First-principles data

Q: What does HSE06@PBE give for a sheet of ZrSSe (space group P3m1) (2 layers)?
A: The calculated direct gap Eg,dir is 2.256 eV.

Task: estimate the PBE result for Ni substituting for Co in V3Co (space group Pm-3n) (1 in 8).
Answer: energy of substitution 0.17 eV